Calculated properties

Al on the Ni site at the CSL interface between Si-terminated NiSi2(111) and Ta-terminated TaN(0001) in the WC structure, substitutional at the Ni site under greatest compression, 0.88 nm² per solute, 7:12 supercell matching, rotation 10.9°, in-plane strain in TaN of -1% and -1%
functional: r²SCAN
remark: not checked against measurements; an idealized interface, with no sites tried inside the TaN; the solute relaxes over 1 Å off that site
energy of the segregated solute minus that of the solute on a substitutional site in bulk NiSi2: -0.26 eV

As on a Si site at the Si-terminated NiSi2(111)/N-terminated TiN(111) coincidence interface, solute on an Si site, 3.2 Å from the interface, 0.88 nm²/solute, 7:12 matched surface cells, rotated 10.9°, TiN strained by -2.8%/-2.8%
functional: r²SCAN
remark: not checked against measurements; an idealized interface, with no sites tried inside the TiN
energy of the segregated solute minus that of the solute on a substitutional site in bulk NiSi2: -0.47 eV

Cu on the Ni sublattice at the Σ5 (310)[001] symmetric tilt GB of NiSi2 with the fluorite structure, 0.92 nm² per solute atom
functional: RPBE
remark: not checked against measurements
E_seg,min (from a substitutional site in bulk NiSi2, negative if bound): -1.20 eV